Calculated properties

Within M06-HF, AlSCl [No. 160] is found to have a calculated band-gap energy of 10.10 eV.
Al4N2AsSb [Pmm2] (-1% biaxial strain in the (100) plane) was studied in r2SCAN, where its calculated band-gap energy equals 0.00 eV.
Within HSE06, PdAg2Se [Cmcm] (-0.75% biaxial strain in the (001) plane) is found to have a calculated band-gap energy of 0.00 eV.
Within r2SCAN, Cd2KGe2As3 [No. 166] is found to have a calculated band-gap energy of 0.00 eV.
CH4N2Se [No. 26] was studied in GW (G0W0 from HSE06), where its calculated band-gap energy equals 5.70 eV.
Within M05-2X, Pb3Sn3STe5 [No. 8] (remark: doubtful) is found to have a calculated band-gap energy of 2.12 eV.
ordered ZrTa1.5Nb0.5N [No. 99] (-0.8% isotropic strain within the (001) plane) was studied in HSE06, where its calculated band-gap energy equals 0.00 eV.
Within optB88-vdW, In3Cr2Hf3 [No. 71] (without spin polarization) is found to have a calculated band-gap energy of 0.00 eV.
Mo3Ru2Nb3 [No. 71] was studied in HSE06, where its calculated band-gap energy equals 0.00 eV.
AgCuSb2Se4 [No. 31] was studied in B3LYP, where its calculated band-gap energy equals 1.61 eV.
Within LDA (VWN), tin ditelluride [No. 186] (-3% isotropic strain within the (0001) plane) is found to have a calculated band-gap energy of 0.00 eV.
Rb2Se5 [C2/m] was studied in HSE06, where its calculated band-gap energy equals 1.75 eV.
Within LDA, HfZrTaSe6 [P3m1] is found to have a calculated band-gap energy of 0.00 eV.
ordered ZnGe0.5Sn1.5O3 [No. 8] was studied in PBEsol, where its calculated band-gap energy equals 0.91 eV.
Ga5IrHf [No. 123] was studied in optB88-vdW, where its calculated band-gap energy equals 0.00 eV.
L12 Ni3Fe [Pm-3m] (+4.5% biaxial strain in the (111) plane) was studied in LDA, where its calculated band-gap energy equals 0.00 eV.